Simulation summary

bixbyite indium sesquioxide, nearest-neighbor C$_{O}$–V$_{O}$ pair by HSE06 (remark: C_O–v_O(+6) may not be converged; the host may rearrange around C_O–v_O(+4)) -> (6+/4+) thermodynamic transition level above the valence band edge 1.50 eV, (6+/4+) thermodynamic transition level below the conduction band edge 1.10 eV